| crystal | space group | case | theory | remark | result |
|---|---|---|---|---|---|
| PtAl | P213, cubic | Pt self-interstitial | r2SCAN + defect scattering theory | not checked against measurements; only the initial slope, as a whole at.% may add far less; may not be converged with the cell's size; spin-orbit coupling would change it | residual resistivity per atomic percent in the dilute limit 71.2 μΩ cm per at.% |
| the bcc Mo(110) / Os2Al3-type Ru2Al3(110) junction | - | listed from the bottom up, matched at 13:3 surface cells, strained by up to 2.3%, each crystal's close-packed rows turned from the last one's by 1° | LAK + Landauer transport | the same calculation in r2SCAN missed its lab check on sharp joins of pure metals; an idealized interface | areal resistance 2.66 fΩ m²; average electron reflection coefficient, incident from the bottom Mo 77.6 %; average electron reflection probability on incidence from the upper Ru2Al3 53.1 %; Landauer conductance per unit area 0.2457 ×10¹⁵ S/m² |
| the reaction HBr* + O* → OH* + Br* on Si-terminated Mo3Si(110) | - | - | harmonic transition-state theory on RPBE//rev-vdW-DF2 | no saddle was found on the path | log10 kb (s⁻¹ per site, unit coverages) at 300 °C 2.9 |
| elementary step cyclo[C(C(C)(CH2))CHCHCCHCH]* + O* -> cyclo[C(C(C)(CH))CHCHCCHCH]* + OH* on the Ru(10-11) surface | - | - | rev-vdW-DF2 | this method missed its lab check | activation barrier from reactants adsorbed at infinite separation 1.72 eV |
| wurtzite-type ZnO containing Ge at 4.17% of cation sites and charge-balancing cation vacancies at 4.17% of cation sites | - | stress-free, one quasi-random Zn44Ge2O48 cell | r2SCAN+rVV10 | - | CN_eff(Zn) 3.9; mean interatomic distance from Zn to its bonded neighbors 1.963 Å; CN_eff(Ge) 3.9; mean interatomic distance from Ge to its bonded neighbors 1.771 Å; CN_eff(O) 3.7; mean interatomic distance from O to its bonded neighbors 1.948 Å |
| the reaction N2H4* → 2 NH2* on Rh(111) precovered with 1.3 acac per nm² | - | 1.57 nm² cell, acac: acetylacetonate | optB88-vdW//rev-vdW-DF2 | the same calculation in rev-vdW-DF2 missed its lab check on clean surfaces' barriers; the clean surface's cell may differ in width | ΔΔE_TS (covered − clean, each vs. gas phase) -0.15 eV |
| an isolated pair of neutral Pd and Re atoms | - | lowest electronic state found, spin-unrestricted | scalar-relativistic r2SCAN | - | difference between the numbers of majority- and minority-spin electrons at 0.45 Å 3; difference between the numbers of majority- and minority-spin electrons at 0.5 Å 3; difference between the numbers of majority- and minority-spin electrons at 0.6 Å 5; difference between the numbers of majority- and minority-spin electrons at 0.7 Å 5; difference between the numbers of majority- and minority-spin electrons at 0.8 Å 3; difference between the numbers of majority- and minority-spin electrons at 0.9 Å 3 |
| reaction Si2H6* + Br* → SiH3SiH2* + HBr* on Si-terminated ZrSi2(021) (axes c < a < b) | - | - | optB88-vdW//rev-vdW-DF2 | not checked against measurements; a pose with a barely broken bond is lower | reaction energy relative to isolated adsorbed species, without coadsorbate interactions 0.70 eV |
| gaseous NHCl2 | - | name: dichloroamine | ωB97X-D3(BJ) | - | harmonic vibrational frequency of mode 1 of 6 (ascending order) 304 cm-1; harmonic vibrational frequency of mode 2 of 6 (ascending order) 665 cm-1; harmonic vibrational frequency of mode 3 of 6 (ascending order) 772 cm-1; harmonic vibrational frequency of mode 4 of 6 (ascending order) 1018 cm-1; harmonic vibrational frequency of mode 5 of 6 (ascending order) 1373 cm-1; harmonic vibrational frequency of mode 6 of 6 (ascending order) 3516 cm-1 |
| low-density a-InGaZnO4 (ρ = 5.53 g/cm³) | - | Zn atom (bonded to 4 O; 2.45 Å from the defect) at an O vacancy holding two H (charge +2; as one H on metal and a hydroxyl; the missing O was bonded to 2 In and 1 Zn; nearest metals In at 2.1 Å, In at 2.1 Å, Zn at 2.6 Å, Zn at 3.6 Å and Zn at 3.6 Å) | r2SCAN | such values missed their lab check; a learned potential made the glass; the sign means little, as η is near 1 | ⁶⁷Zn NMR quadrupolar coupling parameter C_Q -20.4 MHz; quadrupole asymmetry parameter η 0.94 |
| anatase polymorph of TiO2 with 1 Y and 1 Sb incorporated substitutionally at Ti sites for every 8 formula units | - | lowest arrangement found, stress-free, space group P1, the ideal anatase cell's axes a ≤ b, single domain at 0 K and fixed strain | r2SCAN+rVV10 with PBEsol's Born charges and ε∞ | this method missed its lab check; functionals disagree on whether it's polar; the cell is polar, so this may be a frozen ferroelectric's response | smallest principal static dielectric constant εs,min 19.4; second-largest principal static dielectric constant 36.5; max. principal static k-value 64.8 |
| aqueous Ge–H oxidation of germanium, modeled as a GeH(GeH3)2-H cluster, with peracetic acid as the oxidant | - | 3 further explicit waters, etchant at 1 mol/L, one-step oxidation | r2SCAN-D4/SMD//B3LYP-D4 | this method missed its lab check; the change with temperature is unreliable; B3LYP-D4 and ωB97M-V disagree, so the saddle may be misplaced; ωB97M-V's barriers for Ge and SiGe are far above those from measured etch rates | decadic logarithm of the Eyring–Polanyi rate per bond in s⁻¹ at 80 °C with etchant at 1 mol dm⁻³ 2.0 |
| hydroxylated monoclinic HfO2(-111) slab with surface densities of 2.3 terminal OH, 2.3 bridging OH and 2.3 H2O per nm² | - | etch step *Hf + *OH + HI(g) → *Hf-I + H2O(g) (HI turning OH into H2O), 1.31 nm² cell | HSE06-D3(BJ)//r2SCAN+rVV10 | not checked against measurements | overall reaction energy, separated reactants to separated products -0.79 eV; reaction energy before product desorption, relative to the separated reactants -1.86 eV; energy change on desorption of the gaseous product 1.07 eV |
| (0001)-oriented α-quartz (SiO2) with 9.7 × 10¹⁴ geminal surface hydroxyls per cm² | - | etch step (*O)Si(OH)3 + H2O(g) + NH3(g) → *OH + NH3(g) + Si(OH)4(g) (H2O breaking the last Si-O back bond, with NH3 as the proton's relay; once the site has reacted with 1 H2O), 1.44 nm² cell | HSE06-D3(BJ)//r2SCAN+rVV10 with a ωB97M-V cluster correction | r2SCAN+rVV10 missed its lab check on barriers | intrinsic activation barrier (referenced to the adsorbed reactants) 0.93 eV; transition state energy ETS referenced to the free reactants -0.20 eV |
| the reaction H2* → 2 H* on Si-terminated C54-TiSi2(111) precovered with 8.8 Si per nm² | - | 1.36 nm² cell | RPBE//rev-vdW-DF2 | not checked against measurements | reaction energy relative to isolated adsorbed species, without coadsorbate interactions -0.27 eV |
| Si-terminated tetragonal WSi2(112) with an adlayer of Cl atoms | - | 1.24 nm² cell | rev-vdW-DF2 | the surface itself rearranges; may be far too high, as forms that rebuild the surface were set aside | eΦ at an adsorbate coverage of 12.9 per nm² 5.56 eV; mean atoms-in-molecules (Bader) net charge per adsorbate at 12.9 per square nanometre -0.69 e; eΦ at an adsorbate coverage of 14.5 per nm² 6.19 eV; mean atoms-in-molecules (Bader) net charge per adsorbate at 14.5 per square nanometre -0.74 e |
| surface-bound I2 on (10-11)-oriented hexagonal MoSi2 with silicon termination | - | - | RPBE//rev-vdW-DF2 | the same calculation in rev-vdW-DF2 missed its lab check on binding energies; some starts fell apart, so it may be short-lived | adsorption free energy in the harmonic approximation at 200 °C and 10 Pa 0.83 eV; adsorption free energy in the harmonic approximation at 300 °C and 10 Pa 1.06 eV; adsorption free energy in the harmonic approximation at 400 °C and 10 Pa 1.29 eV |
| gas-phase reaction GaH2(NiPr2) → GaH3 + iPrN=CMe2 | - | - | ωB97M-V//PBE0-D3(BJ) | not checked against measurements | HTS − H_reactants at 298 K, single step 132.4 kJ/mol; one-step activation free energy at 298 K and 1 bar 134 kJ/mol; one-step activation free energy at 500 K and 1 bar 134 kJ/mol; one-step activation free energy at 700 K and 1 bar 134 kJ/mol |
| Si | Fd-3m | under a constant hydrostatic tension of 2 GPa, in shear on (111) along [11-2], other stresses relaxed, stress and strain counted from the hydrostatic state | RPBE | - | τ_true at shear strain γ = 1.4% 0.75 GPa; τ_true at shear strain γ = 3.5% 1.82 GPa; τ_true at shear strain γ = 7% 3.47 GPa; τ_true at shear strain γ = 10.5% 4.89 GPa; τ_true at shear strain γ = 14% 6.01 GPa; τ_true at shear strain γ = 17.5% 6.81 GPa |
| Si vacancy near the interface of SiO2 on Si(001) under 1.5% biaxial tension | - | 7.6 Å into the Si from interface 1, at a site bonded to 4 Si | HISS | one site in one model; shallow levels aren't counted | most stable defect charge state with the Fermi energy at the top of the silicon valence band 1 e; equilibrium charge state at EF = EC in Si -1 e |
| alpha-TeO2 | P41212, tetragonal | substitutional P impurity at the O site | DD-RSH-CAM | an unsure finite-size correction; the host's gap may be too wide; this method missed its lab check | (5+/2+) CTL above the VBM 2.66 eV; (5+/2+) CTL below the CBM 2.27 eV |
| clean molybdenum (110) surface | - | ordered monolayer of the carboxylic acid C5H10O2 (R-COOH → RCOO* + ½ H2, R = butyl), 3.58 molecules per nm², 1 per cell | rev-vdW-DF2 | this kind of calculation missed its lab check; a carboxylate has bent over, and binds through its carbon too | ML thickness (top atom of uncoated substrate to top atom of film, leaving out H) 5.1 Å |
| the reaction CH2NH2* → CHNH2* + H* on MnP-type RhSi(011) | - | - | non-spin-polarized r2SCAN+rVV10//rev-vdW-DF2 in VASP | the same calculation in rev-vdW-DF2 missed its lab check; these minima needn't be the lowest | forward activation energy from the local minimum immediately preceding the transition state 0.876 eV; reverse barrier height measured from the first local minimum past the saddle point 0.244 eV |
| (110) facet of CoSi2, Co/Si-terminated, with adsorbed Co atoms | - | 1.21 nm² cell | rev-vdW-DF2 | lies above a mixture of thinner and denser layers in rev-vdW-DF2; may be far too high, as forms that rebuild the surface were set aside | eΦ at an adsorbate coverage of 17.3 per nm² 4.92 eV; mean atoms-in-molecules (Bader) net charge per adsorbate at 17.3 per square nanometre -0.17 e |